Calculated properties

[HSE06 hybrid DFT] Si2CN4 (Aea2), Cr on C's site (remark: this method missed its lab check on levels): ZPL energy for hole capture by the -1 charge state = 3.58 eV, structural relaxation energy after a defect of charge -1 captures a hole = 1.09 eV, average phonon energy ⟨ħω⟩ for hole trapping at a defect of charge -1 = 80 meV, Huang–Rhys factor S (lower bound, hole capture, q = -1) = 13.7, classical barrier height E_b for nonradiative h⁺ capture at q = -1 = 1.42 eV, PL band maximum ħω_max for radiative capture of a VBM hole in charge state -1 = 2.49 eV
[ωB97M-V/SMD//B3LYP-D4] the aqueous oxidation of the Si-Si bond of SiF3-SiH2OH (a cluster model of silicon) by H2O2, 3 further explicit waters, etchant at 1 mol/L, multistep oxidation (remark: this method missed its lab check): gas-phase ΔE_el part of the activation Gibbs energy at 25 °C = -50.3 kJ mol⁻¹, contribution of implicit solvation to the free energy of activation at 25 °C = 42.2 kJ mol⁻¹, zero-point vibrational energy (ZPVE) contribution to the Gibbs energy of activation at 25 °C = 2.3 kJ mol⁻¹, thermal contribution to the activation enthalpy (excluding zero-point energy) at 25 °C = -3.3 kJ mol⁻¹, -TΔS term in the Gibbs free energy barrier at 25 °C = 60.0 kJ mol⁻¹
[r2SCAN+rVV10] 4H-SiC(000-1) with one H on each top C atom, after adsorbing 1.0 HCl per nm², 0.98 nm^2 surface supercell (remark: a rebuilt layer, which a real surface needn't reach; on the hexagonally stacked one of this polytype's two terraces): initial-state mean Bader charge of the surface carbon atoms that go on to bond 1 added H = -2.89 e, mean Bader charge of surface C bonded to 1 added H, after modification = -2.15 e, mean d(C–Si) of intact back bonds, pre-modification, surface C receiving 1 added H = 1.884 Å, mean interatomic distance along intact C–Si back bonds in the modified surface, for surface C binding 1 added H = 1.867 Å
[r2SCAN meta-GGA] wurtzite gallium mononitride, Li-Be pair (Li_Ga–Be_i), overall spin moment 1 μB when the defect charge is +1, 0 μB when it is 0 (remark: it has rearranged away from the named sites; the same atoms are lower as another defect; one charge would lose its carrier to a band; depends on the cell's size; this method missed its lab check): (0/+) donor level above the valence band = -0.12 eV, (0/+) donor level below the conduction band = 2.49 eV
[HSE06 (partly with r2SCAN force constants) + T-matrix and Boltzmann transport] wurtzite InN (P63mc), B on In's site, charge +1, 1 unpaired electron, B relaxed off the site, no free-carrier scattering, 1e20 defects/cm³, 300 K, relaxation-time approximation (remark: the same calculation in r2SCAN missed its lab check on dopants that give free carriers; the defect's scattering is probably a little low; leaves out scattering by the defect's spin or reorientation; from a small supercell, whose images affect the defect strongly): ν at 50% cumulative κ_L = 1.4 THz, MFP below which phonons contribute 50% of the lattice thermal conductivity = 480 nm
[r2SCAN meta-GGA] rhombohedral perovskite lanthanum aluminium oxide, N-N pair (N_O–N_O), lowest formation energy configuration for each q (remark: not checked against measurements): (3+/4+) transition level above the valence band = 0.34 eV
[r2SCAN meta-GGA] amorphous mixed oxide of indium, gallium and zinc in the atomic proportions 2:3:1, Ga atom (with a share of the trapped electrons; neighbours O at 1.87, 1.87 and 1.89 Å; nearest metal Ga at 2.64 Å; 1.59 Å from the defect) at an O vacancy (charge 0; the missing O was bonded to 1 In and 2 Ga; nearest metals Ga at 1.6 Å, Ga at 1.6 Å, In at 2.3 Å, Ga at 3.5 Å and Ga at 3.8 Å) (remark: a learned potential made the glass): additional s electron count in the atom's sphere compared with its defect-free value = 0.06
[r2SCAN molecular dynamics] moly disulfide, Mo primary knock-on atom (PKA), 2H phase, S coordination 6, 150 atoms, 0 K, r2SCAN+rVV10 a and c, Miller-Bravais recoil direction [-0.32 1 -0.68 -0.47], 16° from the nearest bond, impact parameter 0.7 Å relative to the S atom 2.3 Å ahead, one trajectory, recoil energy 22.6 eV: kinetic energy of the primary knock-on atom at 6.38 fs = 20.04 eV, kinetic energy of the primary knock-on atom at 10 fs = 16.28 eV, kinetic energy of the primary knock-on atom at 14.11 fs = 11.06 eV, kinetic energy of the primary knock-on atom at 20.18 fs = 6.24 eV, kinetic energy of the primary knock-on atom at 30.93 fs = 4.65 eV, kinetic energy of the primary knock-on atom at 45.97 fs = 4.73 eV
[r2SCAN with half a core hole] low-density non-crystalline InGaZnO4 (mass density 4.75 g/cm³), O atom (neighbours Ga at 1.80 Å (which has 4 O), In at 2.17 Å (5 O), In at 2.29 Å (5 O)), no defects, quench #6, broadening = 1 eV, energy calibrated to expt. ZnO peak (remark: not checked against measurements; a learned potential made the glass): peak absorption cross section at the oxygen K edge (1st peak out of 3) = 1.20 Mb, O K-edge XAS peak cross-section (peak 2 of 3) = 0.93 Mb, photoabsorption cross-section σ at the 3rd of 3 O K-edge peaks = 0.46 Mb
[ωB97X-D3(BJ)] addition Mo((CH3)3CN)2(N(CH3)2)2(g) + SiH4(g) → Mo((CH3)3CNH)((CH3)3CN)(N(CH3)2)2(SiH3)(g): activation entropy at 298 K and 1 bar relative to the separated reactants on the singlet surface = -159.4 J/(mol K), ΔE_ZPE (singlet TS minus separated reactants) = 5.2 kJ mol⁻¹
[r2SCAN meta-GGA] amorphous indium zinc oxide with an atomic In:Zn ratio of 1:5, O atom (bonded to 1 In and 3 Zn; 3.44 Å from the defect) at an O vacancy with one H 2.7 Å away (charge -1; as H on metal; the missing O was bonded to 4 Zn; the metals nearest to the vacant site are Zn at 1.6 Å, Zn at 1.7 Å, Zn at 1.7 Å, Zn at 2.8 Å and Zn at 3.1 Å) (remark: such values missed their lab check; a learned potential made the glass; metals trap two of the electrons, and in HSE06 such forms are almost never as stable as charge +1): nuclear quadrupole coupling constant C_Q of ¹⁷O = 1.88 MHz, EFG tensor asymmetry = 0.29
[B3LYP-D4/C-PCM] the third intermediate in the aqueous cleavage of the Si-N bond of Si(CH3)(NH2)2-NHSiH3 (a cluster model of SiCN) by HF2⁻ with NH4⁺, 3 further explicit waters, etchant at 1 mol/L, its parts already together, associative path; at this point: adduct: Si–N(leaving group) distance = 1.838 Å
[HSE06 on r2SCAN geometries] Ge-substituted ZnO (P63mc, Zn-site dopant fraction 2.78%, dopant concentration 1.2×10²¹ cm⁻³), non-SOC calculation, ordered array of charge-neutral dopants, undoped r2SCAN cell parameters, dopant point group 3m (remark: not checked against measurements; another form is close in energy, and other methods may prefer it): E_F − E_C (undoped host with the same number of electrons in jellium) = 1.751 eV
[r2SCAN+rVV10] amorphous SiO2 with surface densities of 2.1 OSi(CH3)3 and 2.1 OH per nm², C atom (in C3H6O2; bonded to 3 H and C) of reacted EtCOOH (turned into C4H9O2 (with CH3 from the slab, on Si)), areal coverage of 0.69 per square nanometer (remark: one small patch, and a learned potential made the glass; the surface is metastable, as it has a lower form; other products may be lower): r(C-H) = 1.09 Å, length of the C–C bond = 1.52 Å, vertical offset Δz from the highest non-H atom of the pre-adsorption surface = 1.4 Å
[optB88-vdW//rev-vdW-DF2] the reaction HfCp2Cl* → HfCp2* + Cl* on Si-terminated HfSi(210) (axes b < c < a) (remark: the same calculation in rev-vdW-DF2 missed its lab check; the top lies below the separated reactants or products): forward barrier E_a,fwd, referenced to the adsorbed reactant = 0.62 eV
[optB86b-vdW on r2SCAN geometries] cubic hafnium(IV) carbide (Fm-3m, #225), vacancy-assisted Fe migration, occupying the C lattice site, associated with a missing C atom (remark: not checked against measurements): solute–vacancy binding enthalpy at 0 K (positive when the pair is bound) = 0.26 eV